Task: estimate the HSE result for huntite-type SmAl₃(BO₃)₄ (remark: 4f levels left out).
Answer: calculated band gap 7.3 eV

Q: What does DD-RSH-CAM with spin-orbit coupling give for Sr₂SbCl (No. 141)?
A: The calculated band gap is 1.8 eV.